First-principles data

HSE06 + spin-orbit coupling predicts that n-type conduction in LiBiO2 (space group Ibam, orthorhombic) has a peak thermoelectric power factor per relaxation time at 300 K of 15 ×10¹⁰ W/(m K² s), a peak thermoelectric power factor per relaxation time at 600 K of 42 ×10¹⁰ W/(m K² s) and a peak thermoelectric power factor per relaxation time at 900 K of 68 ×10¹⁰ W/(m K² s).
r²SCAN + spin-orbit coupling predicts that n-type conduction in MgHg2Cd2Te5 (space group I-4m2, tetragonal) (remark: The undoped crystal's own electrons and holes change the coefficient by 10 μV/K or more up to 10¹⁸ per cm³ at 900 K, and the second set's often at heavier doping and lower temperature too. Those values hang on the gap, and on giving electrons and holes the same relaxation time. r2SCAN usually makes a gap too narrow. HSE06 gives these bands a gap of 0.77 eV) has a peak thermoelectric power factor per relaxation time at 300 K of 0.95 ×10¹⁰ W/(m K² s), a peak thermoelectric power factor per relaxation time at 600 K of 2.6 ×10¹⁰ W/(m K² s) and a peak thermoelectric power factor per relaxation time at 900 K of 4.6 ×10¹⁰ W/(m K² s).
r²SCAN + spin-orbit coupling predicts that p-type conduction in xenotime YPO4 has a peak thermoelectric power factor per relaxation time at 300 K of 13 ×10¹⁰ W/(m K² s), a peak thermoelectric power factor per relaxation time at 600 K of 42 ×10¹⁰ W/(m K² s) and a peak thermoelectric power factor per relaxation time at 900 K of 60 ×10¹⁰ W/(m K² s).
HSE06 + spin-orbit coupling gives p-type conduction in SrAgSeF (space group P4/nmm, tetragonal) a highest power factor normalised by the relaxation time at 300 K with a Seebeck coefficient of magnitude no less than 100 microvolts per K of 6.3 ×10¹⁰ W/(m K² s).
r²SCAN + spin-orbit coupling gives n-type conduction in NaLa2(CO3)3F (space group P-6m2, hexagonal) (remark: The electrons are so heavy that they may hop rather than move in bands, which the calculation assumes) a peak thermoelectric power factor per relaxation time at 300 K of 3.4 ×10¹⁰ W/(m K² s), a peak thermoelectric power factor per relaxation time at 600 K of 3.5 ×10¹⁰ W/(m K² s) and a peak thermoelectric power factor per relaxation time at 900 K of 3.2 ×10¹⁰ W/(m K² s).
HSE06 + spin-orbit coupling predicts that n-type conduction in CaSiTeO6 (space group P312, trigonal) has a peak thermoelectric power factor per relaxation time at 300 K of 3.1 ×10¹⁰ W/(m K² s), a peak thermoelectric power factor per relaxation time at 600 K of 8.4 ×10¹⁰ W/(m K² s) and a peak thermoelectric power factor per relaxation time at 900 K of 14 ×10¹⁰ W/(m K² s).
HSE06 + spin-orbit coupling predicts that electrons in InAlSeS2 (space group Cmc21) has a highest power factor normalised by the relaxation time at 300 K with a Seebeck coefficient of magnitude no less than 100 microvolts per K of 2.0 ×10¹⁰ W/(m K² s) and a highest power factor normalised by the relaxation time at 600 K with a Seebeck coefficient of magnitude no less than 100 microvolts per K of 7.1 ×10¹⁰ W/(m K² s).
HSE06 + spin-orbit coupling predicts that n-type conduction in CaGeO3 perovskite (space group Pnma, orthorhombic) has a peak thermoelectric power factor per relaxation time at 300 K of 2.8 ×10¹⁰ W/(m K² s), a peak thermoelectric power factor per relaxation time at 600 K of 7.9 ×10¹⁰ W/(m K² s) and a peak thermoelectric power factor per relaxation time at 900 K of 14 ×10¹⁰ W/(m K² s).
r²SCAN + spin-orbit coupling gives p-type conduction in TlIn3F10 (space group Pmma, orthorhombic) (remark: The holes are so heavy that they may hop rather than move in bands, which the calculation assumes) a peak thermoelectric power factor per relaxation time at 300 K of 12 ×10¹⁰ W/(m K² s), a peak thermoelectric power factor per relaxation time at 600 K of 18 ×10¹⁰ W/(m K² s) and a peak thermoelectric power factor per relaxation time at 900 K of 20 ×10¹⁰ W/(m K² s).
HSE06 + spin-orbit coupling gives p-type conduction in Ag2MgSnSe4 (space group I-42m, tetragonal) a peak thermoelectric power factor per relaxation time at 300 K of 10 ×10¹⁰ W/(m K² s), a peak thermoelectric power factor per relaxation time at 600 K of 37 ×10¹⁰ W/(m K² s) and a peak thermoelectric power factor per relaxation time at 900 K of 61 ×10¹⁰ W/(m K² s).
HSE06 + spin-orbit coupling gives electrons in SrZn2Sb2 (space group P-3m1) a peak thermoelectric power factor per relaxation time at 300 K of 7.4 ×10¹⁰ W/(m K² s), a peak thermoelectric power factor per relaxation time at 600 K of 26 ×10¹⁰ W/(m K² s) and a peak thermoelectric power factor per relaxation time at 900 K of 51 ×10¹⁰ W/(m K² s).
r²SCAN + spin-orbit coupling predicts that n-type conduction in Ba2MgB6O12 (space group R-3, rhombohedral) has a highest power factor normalised by the relaxation time at 300 K with a Seebeck coefficient of magnitude no less than 100 microvolts per K of 3.1 ×10¹⁰ W/(m K² s) and a highest power factor normalised by the relaxation time at 600 K with a Seebeck coefficient of magnitude no less than 100 microvolts per K of 9.1 ×10¹⁰ W/(m K² s).
r²SCAN + spin-orbit coupling gives p-type conduction in Cu3TaSe2S2 (space group Cmm2, orthorhombic) a peak thermoelectric power factor per relaxation time at 300 K of 14 ×10¹⁰ W/(m K² s), a peak thermoelectric power factor per relaxation time at 600 K of 37 ×10¹⁰ W/(m K² s) and a peak thermoelectric power factor per relaxation time at 900 K of 54 ×10¹⁰ W/(m K² s).
r²SCAN + spin-orbit coupling gives p-type conduction in Cu2SiSe3 (space group Cmc21, orthorhombic) (remark: The undoped crystal's own electrons and holes change the coefficient by 10 μV/K or more up to 10¹⁸ per cm³ at 900 K, and the second set's often at heavier doping and lower temperature too. Those values hang on the gap, and on giving electrons and holes the same relaxation time. r2SCAN usually makes a gap too narrow. HSE06 gives these bands a gap of 1.68 eV) a peak thermoelectric power factor per relaxation time at 300 K of 11 ×10¹⁰ W/(m K² s), a peak thermoelectric power factor per relaxation time at 600 K of 31 ×10¹⁰ W/(m K² s) and a peak thermoelectric power factor per relaxation time at 900 K of 48 ×10¹⁰ W/(m K² s).
HSE06 + spin-orbit coupling gives holes in Ba3Zn2As4 (space group C2/m) a peak thermoelectric power factor per relaxation time at 300 K of 4.3 ×10¹⁰ W/(m K² s), a peak thermoelectric power factor per relaxation time at 600 K of 6.9 ×10¹⁰ W/(m K² s) and a peak thermoelectric power factor per relaxation time at 900 K of 7.6 ×10¹⁰ W/(m K² s).
HSE06 + spin-orbit coupling predicts that n-type conduction in SrGa2Se4 (space group Cccm, orthorhombic) has a highest power factor normalised by the relaxation time at 300 K with a Seebeck coefficient of magnitude no less than 100 microvolts per K of 2.4 ×10¹⁰ W/(m K² s) and a highest power factor normalised by the relaxation time at 600 K with a Seebeck coefficient of magnitude no less than 100 microvolts per K of 13 ×10¹⁰ W/(m K² s).
HSE06 + spin-orbit coupling predicts that p-type conduction in InSbS (space group C2/m, monoclinic) has a peak thermoelectric power factor per relaxation time at 300 K of 5.4 ×10¹⁰ W/(m K² s), a peak thermoelectric power factor per relaxation time at 600 K of 14 ×10¹⁰ W/(m K² s) and a peak thermoelectric power factor per relaxation time at 900 K of 24 ×10¹⁰ W/(m K² s).
r²SCAN + spin-orbit coupling gives n-type conduction in beta-LaS2 (remark: The undoped crystal's own electrons and holes change the coefficient by 10 μV/K or more up to 10¹⁸ per cm³ at 900 K, and the second set's often at heavier doping and lower temperature too. Those values hang on the gap, and on giving electrons and holes the same relaxation time. r2SCAN usually makes a gap too narrow. HSE06 gives these bands a gap of 1.30 eV) a peak thermoelectric power factor per relaxation time at 300 K of 2.9 ×10¹⁰ W/(m K² s), a peak thermoelectric power factor per relaxation time at 600 K of 7.5 ×10¹⁰ W/(m K² s) and a peak thermoelectric power factor per relaxation time at 900 K of 14 ×10¹⁰ W/(m K² s).
r²SCAN + spin-orbit coupling predicts that p-type conduction in tetradymite-type Bi2Te2Se (space group R-3m, rhombohedral) (remark: The undoped crystal's own electrons and holes change the coefficient by 10 μV/K or more up to 10¹⁸ per cm³ at 300 K, up to 10¹⁹ at 600 K and up to 10²⁰ at 900 K, and the second set's often at heavier doping and lower temperature too. Those values, of which some even have their sign reversed, hang on the gap, and on giving electrons and holes the same relaxation time. r2SCAN usually makes a gap too narrow. HSE06 gives these bands a gap of 0.27 eV) has a peak thermoelectric power factor per relaxation time at 300 K of 20 ×10¹⁰ W/(m K² s), a peak thermoelectric power factor per relaxation time at 600 K of 37 ×10¹⁰ W/(m K² s) and a peak thermoelectric power factor per relaxation time at 900 K of 68 ×10¹⁰ W/(m K² s).
r²SCAN + spin-orbit coupling predicts that p-type conduction in CdZnGe2As4 (space group I-4, tetragonal) (remark: The undoped crystal's own electrons and holes change the coefficient by 10 μV/K or more up to 10¹⁹ per cm³ at 600 K and up to 10¹⁹ at 900 K, and the second set's often at heavier doping and lower temperature too. Those values, of which some even have their sign reversed, hang on the gap, and on giving electrons and holes the same relaxation time. r2SCAN usually makes a gap too narrow. HSE06 gives these bands a gap of 0.69 eV) has a peak thermoelectric power factor per relaxation time at 300 K of 8.9 ×10¹⁰ W/(m K² s), a peak thermoelectric power factor per relaxation time at 600 K of 31 ×10¹⁰ W/(m K² s) and a peak thermoelectric power factor per relaxation time at 900 K of 58 ×10¹⁰ W/(m K² s).
r²SCAN + spin-orbit coupling predicts that p-type conduction in Heusler LiAg2In (space group Fm-3m, cubic) (remark: The undoped crystal's own electrons and holes change the coefficient by 10 μV/K or more up to 10²¹ per cm³ at 300 K, up to 10²¹ at 600 K and up to 10²¹ at 900 K, and the second set's often at heavier doping and lower temperature too. Those values hang on the overlap, and on giving electrons and holes the same relaxation time. r2SCAN can close a real gap) has a peak thermoelectric power factor per relaxation time at 300 K of 0.0059 ×10¹⁰ W/(m K² s), a peak thermoelectric power factor per relaxation time at 600 K of 0.022 ×10¹⁰ W/(m K² s) and a peak thermoelectric power factor per relaxation time at 900 K of 0.051 ×10¹⁰ W/(m K² s).
HSE06 + spin-orbit coupling predicts that electrons in antiperovskite Ca3BiN (space group Pm-3m) has a highest power factor normalised by the relaxation time at 600 K with a Seebeck coefficient of magnitude no less than 100 microvolts per K of 14 ×10¹⁰ W/(m K² s).
HSE06 + spin-orbit coupling predicts that n-type conduction in CuInTeS (space group R3m, rhombohedral) has a peak thermoelectric power factor per relaxation time at 300 K of 2.1 ×10¹⁰ W/(m K² s), a peak thermoelectric power factor per relaxation time at 600 K of 7.5 ×10¹⁰ W/(m K² s) and a peak thermoelectric power factor per relaxation time at 900 K of 17 ×10¹⁰ W/(m K² s).
HSE06 + spin-orbit coupling gives p-type conduction in SrPtGeO5 (space group C2/c, monoclinic) a peak thermoelectric power factor per relaxation time at 300 K of 27 ×10¹⁰ W/(m K² s), a peak thermoelectric power factor per relaxation time at 600 K of 40 ×10¹⁰ W/(m K² s) and a peak thermoelectric power factor per relaxation time at 900 K of 48 ×10¹⁰ W/(m K² s).
r²SCAN + spin-orbit coupling predicts that n-type conduction in Ag3AsO4 (space group C2/c, monoclinic) (remark: The undoped crystal's own electrons and holes change the coefficient by 10 μV/K or more up to 10¹⁹ per cm³ at 600 K and up to 10¹⁹ at 900 K, and the second set's often at heavier doping and lower temperature too. Those values hang on the gap, and on giving electrons and holes the same relaxation time. r2SCAN usually makes a gap too narrow. HSE06 gives these bands a gap of 1.28 eV) has a peak thermoelectric power factor per relaxation time at 300 K of 3.5 ×10¹⁰ W/(m K² s), a peak thermoelectric power factor per relaxation time at 600 K of 9.4 ×10¹⁰ W/(m K² s) and a peak thermoelectric power factor per relaxation time at 900 K of 17 ×10¹⁰ W/(m K² s).
r²SCAN + spin-orbit coupling gives n-type conduction in Bi2O2S (space group I4/mmm, tetragonal) (remark: The undoped crystal's own electrons and holes change the coefficient by 10 μV/K or more up to 10¹⁸ per cm³ at 900 K, and the second set's often at heavier doping and lower temperature too. Those values hang on the gap, and on giving electrons and holes the same relaxation time. r2SCAN usually makes a gap too narrow. HSE06 gives these bands a gap of 1.27 eV) a highest power factor normalised by the relaxation time at 300 K with a Seebeck coefficient of magnitude no less than 100 microvolts per K of 2.2 ×10¹⁰ W/(m K² s), a highest power factor normalised by the relaxation time at 600 K with a Seebeck coefficient of magnitude no less than 100 microvolts per K of 6.8 ×10¹⁰ W/(m K² s) and a highest power factor normalised by the relaxation time at 900 K with a Seebeck coefficient of magnitude no less than 100 microvolts per K of 26 ×10¹⁰ W/(m K² s).
r²SCAN + spin-orbit coupling gives n-type conduction in As4Se3 (space group R-3m, rhombohedral) (remark: The undoped crystal's own electrons and holes change the coefficient by 10 μV/K or more up to 10¹⁹ per cm³ at 300 K, up to 10²⁰ at 600 K and up to 10²⁰ at 900 K, and the second set's often at heavier doping and lower temperature too. Those values hang on the gap, and on giving electrons and holes the same relaxation time. r2SCAN usually makes a gap too narrow. HSE06 gives these bands a gap of 0.14 eV) a peak thermoelectric power factor per relaxation time at 300 K of 31 ×10¹⁰ W/(m K² s), a peak thermoelectric power factor per relaxation time at 600 K of 70 ×10¹⁰ W/(m K² s) and a peak thermoelectric power factor per relaxation time at 900 K of 100 ×10¹⁰ W/(m K² s).
r²SCAN + spin-orbit coupling gives electrons in K2PtCl4 (space group P4/mmm) a peak thermoelectric power factor per relaxation time at 300 K of 7.6 ×10¹⁰ W/(m K² s), a peak thermoelectric power factor per relaxation time at 600 K of 20 ×10¹⁰ W/(m K² s) and a peak thermoelectric power factor per relaxation time at 900 K of 30 ×10¹⁰ W/(m K² s).
HSE06 + spin-orbit coupling gives p-type conduction in C3H9Li2NO7S (space group P-1, triclinic) (remark: The holes are so heavy that they may hop rather than move in bands, which the calculation assumes) a peak thermoelectric power factor per relaxation time at 300 K of 1.4 ×10¹⁰ W/(m K² s), a peak thermoelectric power factor per relaxation time at 600 K of 2.0 ×10¹⁰ W/(m K² s) and a peak thermoelectric power factor per relaxation time at 900 K of 2.0 ×10¹⁰ W/(m K² s).
r²SCAN + spin-orbit coupling gives n-type conduction in NaSr3NbO6 (space group R-3c, rhombohedral) a peak thermoelectric power factor per relaxation time at 300 K of 18 ×10¹⁰ W/(m K² s), a peak thermoelectric power factor per relaxation time at 600 K of 25 ×10¹⁰ W/(m K² s) and a peak thermoelectric power factor per relaxation time at 900 K of 26 ×10¹⁰ W/(m K² s).
r²SCAN + spin-orbit coupling predicts that electrons in LuCuS2 (space group P3m1) has a highest power factor normalised by the relaxation time at 300 K with a Seebeck coefficient of magnitude no less than 100 microvolts per K of 27 ×10¹⁰ W/(m K² s).
HSE06 + spin-orbit coupling predicts that p-type conduction in Ba3In2P4 (space group C2/c, monoclinic) has a peak thermoelectric power factor per relaxation time at 300 K of 3.6 ×10¹⁰ W/(m K² s), a peak thermoelectric power factor per relaxation time at 600 K of 10 ×10¹⁰ W/(m K² s) and a peak thermoelectric power factor per relaxation time at 900 K of 19 ×10¹⁰ W/(m K² s).